formula & space group & system & method & remark & result \\
\hline
ZnCdSn$_2$O$_6$ & R3 & - & r²SCAN & - & directionally averaged hole effective mass (harmonic mean) 2.119 m_e \\
Mg$_2$Ta$_2$O$_7$ & C2/m & -1% uniaxial strain along [100] & r²SCAN & - & directionally averaged hole effective mass (harmonic mean) 1.583 m_e; median photon energy of the optical transitions 9.236 eV; E(ε) − E(0) 0.733 meV/atom; uniaxial stress σ (positive in tension) -1.561 GPa \\
KRbSn2O3 & R-3m & - & r²SCAN & - & directionally averaged hole effective mass (harmonic mean) 0.229 m_e; median photon energy of the optical transitions 4.807 eV \\
SrTiO3 & I4/m & - & LAK & - & directionally averaged hole effective mass (harmonic mean) 2.219 m_e \\
Pb$_2$HgZn$_2$Te$_5$ & R3m & - & GGA-PBEsol & doubtful: the gap is so narrow that the bands may be inverted & directionally averaged hole effective mass (harmonic mean) 0.446 m_e \\
AuGaS$_2$ & P4$_2$/m & - & mBJ & - & directionally averaged hole effective mass (harmonic mean) 1.432 m_e \\
CS2 & P42/mnm & - & HSE12 & doubtful & directionally averaged hole effective mass (harmonic mean) 1.095 m_e \\
Cs$_2$LiYI$_6$ & Fm$\bar{3}$m & +1% uniaxial strain along [110] & HSE & doubtful & directionally averaged hole effective mass (harmonic mean) 0.909 m_e \\